harmonic transition-state theory on rev-vdW-DF2 gives the elementary step CF$_{3}$CO* + * → CF$_{3}$* + CO* on Rh(111) (remark: this method missed its lab check on barriers) a log10 of the forward rate coefficient in s⁻¹ at 200 °C of -0.8, a log10 of the forward rate coefficient in s⁻¹ at 300 °C of 1.7, a log10 of the forward rate coefficient in s⁻¹ at 400 °C of 3.5 and a log10 of the site-normalized backward rate constant in s⁻¹ at unit coverages, 300 °C of -7.4.